Formula	Case	Theory	Remark	A_iso(⁷⁵As) [MHz]	Axial component T of the As-75 hyperfine tensor (A∥ = a_iso + 2T) [MHz]
zincblende GaAs	As_Ga–V_Ga pair, charge 0, spin 1/2, about C1 symmetry, nucleus: As with 4 Ga at 2.46 to 2.48 Å, 4.06 Å from the atom with the most spin	DD-PBE0 on HSE06 geometries	probably depends on the cell's size; the isotropic part lacks core polarization	11.1	16.7